DFT results

Task: estimate the ωB97X-D3(BJ) result for the gas-phase silylation Nb(N(CH3)2)5 + Si2H6 → Nb(N(CH3)2)4(SiH3) + SiH3N(CH3)2.
Answer: new Nb–Si bond length in the first product 2.62 Å, Mayer bond order of the new Nb-Si bond in the first product 0.95, Nb Hirshfeld charge (first product) 0.73 e, Si-N bond length in the second product (bond formed by the reaction) 1.72 Å, second-product Mayer bond order for the newly created Si–N bond 1.11 and net charge on Si in the second product from Hirshfeld population analysis 0.34 e